First-principles data

Crystal & Space group & Case & Functional & Remark & Result \\
\hline
tin(II) bromide & C2/m & -0.75% [100] uniaxial strain & rVV10 & - & energy relative to the unstrained cell 0.061 meV/atom; uniaxial stress, positive in tension -0.078 GPa \\
WNbCN & Pmma & lattice fixed to that of TaNbCN & DFT-HSE06 & - & calculated band gap 0.0 eV \\
La$_2$PtZnSi$_2$ & P$\bar{6}$m2 & - & DFT-PBEsol & - & calculated band gap 0.0 eV \\
MgCdZn3Se5 & R3m & - & DFT-HSE06 & - & calculated band gap 2.1 eV \\
CaGaAlSe4 & Cmcm & - & DFT-r2SCAN & - & density 4.074 g/cm³; mean distance to the nearest neighbour 2.472 Å; lattice constant a 7.910 Å; lattice constant b 11.90 Å; lattice constant c 7.840 Å; mean distance from Se to its 2 nearest neighbours 2.411 Å \\
Ba$_2$CaPb$_3$S$_6$ & C2/m & - & DFT-r2SCAN & - & static dielectric constant 37 \\
Sr5CaAg4Li2 & C2/m & - & PET-OMat-S (machine-learned potential) & - & formation energy -0.2 eV/atom \\
SiTe$_2$F$_5$ & C2/m & - & DFT (LDA) & doubtful: it includes the strain energy of another functional's geometry & formation energy -2.3 eV/atom \\